Computed values

[r2SCAN+rVV10] a-SiN:H with 20 at.% H (Si44N62H26 model), reaction Si-H + H2S → Si-SH + H2 of one molecule with one Si-H bond, one representative 1.48 Å bond, attacked Si coordinated by 1 H and 3 N, leaving H by 1 Si (remark: this method missed its lab check on reaction energies; the glass is a bond-switching model): net reaction energy (zero at infinitely separated molecule and glass, byproduct evolved as free gas, exothermic negative) = -0.18 eV
[ωB97X-D3(BJ)] the gas-phase reaction Al(CH3CH(CH3)O)(CH3)2 + cyclo[OSiH2OSiH2OSiH2] → Al(OSiH2OSiH2OSiH2OCH(CH3)2)(CH3)2, second reactant: a molecular model of a siloxane ring of three Si; surface modeled: silica: first reactant's reacting Al–O bond length = 1.70 Å, MBO(Al–O) for the reacting bond in the first reactant = 1.14, Hirshfeld charge q_Al in reactant 1 = 0.61 e, bond distance d(Si–O) (reactant 2, reacting bond) = 1.64 Å, Mayer bond index for the Si-O bond that reacts in the second reactant = 1.11, q(Si) (Hirshfeld, reacting atom of reactant 2) = 0.51 e